DFT results

GdCsS$_4$ [P4/nbm], temperature: 300 by HSE06 (remark: without scattering by spins) -> phonon thermal conductivity in the direction of highest conductivity at 300 K from HSE06 Boltzmann transport calculations 3.28 W/m-K, average isotopically pure lattice thermal conductivity at 300 K (BTE, HSE06) 2.64 W/m-K, a-axis lattice thermal conductivity at 300 K (BTE, HSE06) 3.28 W/m-K, BTE-calculated LTC along the b axis at 300 K using HSE06 3.28 W/m-K, HSE06 lattice thermal conductivity κ$_{lat}$ in the c direction at 300 K from the phonon Boltzmann equation 1.30 W/m-K
AlBa$_3$P$_3$ [Cmce] by perturbation theory (r2SCAN) -> AMSET input high-frequency relative permittivity 7.7
Ba2Nb5O9 [P4/mmm] by r²SCAN -> ρ$_{ph}$(300 K) along the best-conducting direction (r2SCAN, SOC-corrected where applicable) 17.16 μΩ cm
CdBaO$_2$ [Pnma] by r²SCAN (remark: without LO-TO splitting) -> ω$_{max}$(Γ) 483 1/cm